Simulation summary

1. Cd2Sn2As2BiSb (C2), at 1 GPa: GGA-PBEsol lowest ω_opt(Γ) (< 0 if imaginary) 26.58 cm⁻¹
2. rhombohedral CuScO2: r²SCAN lowest ω_opt(Γ) (< 0 if imaginary) -254.4 cm⁻¹
3. tetragonal Bi2O3 (P-421c): GGA-PBEsol lowest ω_opt(Γ) (< 0 if imaginary) 27.08 cm⁻¹, mean electronic dielectric constant ε_∞ 6.721, direction-averaged n(0) 2.592, birefringence (n_e − n_o) 0.051; vs expt.: Bi2O3 (P21/c): refractive index = 2.45 (at 589 nm)
4. tetragonal NiSiP2 (P-4m2): PET-OMat-S (machine-learned potential) lowest ω_opt(Γ) (< 0 if imaginary) 122.0 cm⁻¹
5. hexagonal NaBeN (P63/mmc): MACE-MPA-0 (machine-learned potential) lowest ω_opt(Γ) (< 0 if imaginary) 128.2 cm⁻¹
6. tetragonal PbSiGe6 (I-4), +3% (001) biaxial strain: DFT-LDA lowest ω_opt(Γ) (< 0 if imaginary) 65.30 cm⁻¹
7. tetragonal Au2HgGeTe4 (I-42m): r²SCAN lowest ω_opt(Γ) (< 0 if imaginary) 10.04 cm⁻¹
8. trigonal Cd3Se2Te (P3m1), -1.5% (0001) biaxial strain: SevenNet-0 (machine-learned potential) lowest ω_opt(Γ) (< 0 if imaginary) 17.61 cm⁻¹